First-principles data

1. Ru2O5 in C2/m: BEEF-vdW formation energy -0.85 eV per atom
2. tetragonal LiSr2RuO6 (lithium strontium ruthenium oxide) in I4/m: HSE calculated band gap 0.00 eV
3. monoclinic Ag4Cu intermetallic in C2/c, (001) slab, 4.6 Å film: MEAM (force field) surface energy 0.80 J/m²
4. stannite Cu2CdSiTe4: DD-RSH-CAM+SOC calculated widest gap near the Fermi level 1.175 eV, calculated gap between filled and empty levels 1.175 eV
5. monoclinic Au3Ag2In3 intermetallic in C2/m, substitutional Sn on the In site (next to 4 Ag and 6 Au), 1 in 9: r²SCAN substitution energy 0.35 eV
6. triclinic Pb2AuI7 (lead gold iodide) in P-1, (100) slab, 8.6 Å film: HSE calculated band gap 1.75 eV
7. Pd2Te3Se in P21, neutral Te interstitial, 24-atom cell: rev-vdW-DF2 calculated gap between filled and empty levels 0.000 eV
8. tetragonal ZrTiCu intermetallic in I4mm, (110) slab, 8.6 Å film: r²SCAN mean distance to the nearest neighbour 2.618 Å, distance between the film's outermost nuclei 6.593 Å, shortest distance between two atoms 2.496 Å